- monoclinic Tl2WCl4Br2 in #12, point defect V_Tl⁰, 36-atom simulation cell, with respect to the elemental phases: hybrid DFT (HSE06) (remark: doubtful: it includes the strain energy of another functional's geometry) formation energy 0.1 eV